At the PET-OMat-S+D3(BJ) (machine-learned potential) level, a neutral interstitial lithium atom in BeHgZn2Te4 [#82] (32-atom cell, from the pure elements) shows an energy of formation of -0.5 eV. At the AM05 level, the In$_\text{Mg}$ defect in MgYAu$_{2}$ [P6$_{3}$/mmc, hexagonal] (1 in 8) shows a near-Fermi-level density of states (DOS, window half-width ≈ 0.4 eV) of 0.534 states/eV per atom. According to optB86b-vdW, the S$_\text{N}$ defect (next to 3 Mo and 3 Ru) in TiMo$_{2}$RuN$_{4}$ [P$\bar{3}$m1, trigonal] (1 in 16) has a near-Fermi-level density of states (DOS, window half-width ≈ 0.4 eV) of 0.621 states/eV per atom. According to HISS, a (010) slab of InGa$_{2}$Al$_{2}$P$_{5}$ [Cm, monoclinic] (5.9 Å film) (remark: doubtful: it includes the strain energy of another functional's geometry) has a surface energy σ of 1.0 J/m2. According to DFT-HSE06, LaYbS$_{3}$ [Cmcm, orthorhombic] has a near-Fermi-level density of states (DOS, window half-width ≈ 0.4 eV) of 0.519 states/eV per atom. At the MS-B86bl level, V$_{6}$RhNi [Pm$\bar{3}$, cubic] shows a near-Fermi-level density of states (DOS, window half-width ≈ 0.4 eV) of 1.054 states/eV per atom. At the DFT-HSE06 level, a (100) slab of La$_{2}$TaN$_{3}$O [Immm, orthorhombic] (9.9 Å film) shows a computed band-gap energy of 1.7 eV. At the DFT-HSE06 level, the neutral V$_\text{C}$ defect (site 8 of 9) in Ge$_{5}$Si$_{2}$C$_{9}$ [Pm, monoclinic] (32-atom cell) shows a near-Fermi-level density of states (DOS, window half-width ≈ 0.4 eV) of 0.154 states/eV per atom.